Simulation summary

[PBEsol] Al₃InSb₅Tl (#44) (remark: doubtful: the gap is so narrow that the bands may be inverted): harmonic mean of the directional hole effective masses = 0.050 m_0
[r²SCAN+D4] O₆P₂Sr (#162) (remark: doubtful): harmonic mean of the directional hole effective masses = 5.497 m_0
[PBEsol+D3] CsKPRb (#216): harmonic mean of the directional hole effective masses = 0.824 m_0
[PBEsol] CaPbTe₂ (#166): harmonic mean of the directional hole effective masses = 0.250 m_0, polycrystalline shear modulus in the Voigt-Reuss-Hill approximation = 23.88 GPa, aggregate Young's modulus Y (VRH) = 60.33 GPa, C11 = 71.20 GPa, C12 = 21.33 GPa
[TASK] AlCl₆Cs₂Li (#225) (remark: doubtful): harmonic mean of the directional hole effective masses = 1.728 m_0
[r²SCAN] AlO₃Sc (#11): harmonic mean of the directional hole effective masses = 2.218 m_0, polycrystalline shear modulus in the Voigt-Reuss-Hill approximation = 77.44 GPa, aggregate Young's modulus Y (VRH) = 200.2 GPa, polycrystalline Poisson's ratio ν (Hill average) = 0.293, longitudinal acoustic velocity (polycrystalline average) = 8.879 km/s [lab value: AlO3Sc (perovskite, Pnma): shear modulus = 140 GPa (isotropic aggregate), longitudinal speed of sound = 10.08 km/s (isotropic aggregate)]
[r²SCAN] F₃LiPb (#160): harmonic mean of the directional hole effective masses = 1.309 m_0
[HSE06] Al₂As₆Ga₂In₃Sb (#8): harmonic mean of the directional hole effective masses = 0.163 m_0, mixing energy relative to In₃Ga₄SbAs₆ and In₃Al₄SbAs₆ in the Cm structure = -1.605 meV/atom
[LDA] LiNaRb₂S₂ (#5) (remark: doubtful): harmonic mean of the directional hole effective masses = 1.068 m_0
[SOGGA] Se₄SnTi (#17): harmonic mean of the directional hole effective masses = 1.006 m_0
[PBEsol] AgK₂LiO₄Th (#8) (remark: doubtful): harmonic mean of the directional hole effective masses = 3.854 m_0
[r²SCAN] F₆IrLu (#148) (remark: doubtful): harmonic mean of the directional hole effective masses = 3.984 m_0
[r²SCAN] LiBaScSb2 (I-4m2): harmonic mean of the directional hole effective masses = 0.454 m_0
[r²SCAN+D3(BJ)] GeMg₂N₄Si (#7): harmonic mean of the directional hole effective masses = 1.667 m_0
[mBEEF] Ba2Ca2P2O (I4/mmm): harmonic mean of the directional hole effective masses = 0.405 m_0
[PBEsol] F₂K₅RbTe₂ (#139): harmonic mean of the directional hole effective masses = 0.627 m_0, polycrystalline shear modulus in the Voigt-Reuss-Hill approximation = 14.62 GPa, aggregate Young's modulus Y (VRH) = 35.93 GPa, highest Γ-point phonon frequency of the simulation cell = 230.7 1/cm, mixing energy relative to Rb₃TeF and K₃TeF in the Pm3̄m structure = 3.796 meV/atom, polycrystalline Poisson's ratio ν (Hill average) = 0.229
[r²SCAN] CuI₅Na₄ (#71) (remark: doubtful): harmonic mean of the directional hole effective masses = 1.938 m_0
[PBEsol] F₂GeN₂Sr₂ (#164) (remark: doubtful): harmonic mean of the directional hole effective masses = 3.790 m_0
[r²SCAN] K2RbErI6 (R3) (remark: doubtful): harmonic mean of the directional hole effective masses = 1.254 m_0
[PBEsol] SrBaPCl (P3m1) (remark: doubtful: two programs disagree under PBEsol): harmonic mean of the directional hole effective masses = 1.978 m_0
[PBEsol] Ag₃I₅In₂ (#12): harmonic mean of the directional hole effective masses = 0.586 m_0, polycrystalline shear modulus in the Voigt-Reuss-Hill approximation = 8.69 GPa, aggregate Young's modulus Y (VRH) = 23.68 GPa, polycrystalline Poisson's ratio ν (Hill average) = 0.362, longitudinal acoustic velocity (polycrystalline average) = 2.504 km/s
[TASK] Al₂AsCuS₂ (#119): harmonic mean of the directional hole effective masses = 0.794 m_0
[vdW-DF] H₂OSn₂ (#12): harmonic mean of the directional hole effective masses = 0.560 m_0
[mBJ] Li₂S₃SeTa₂ (#156): harmonic mean of the directional hole effective masses = 0.642 m_0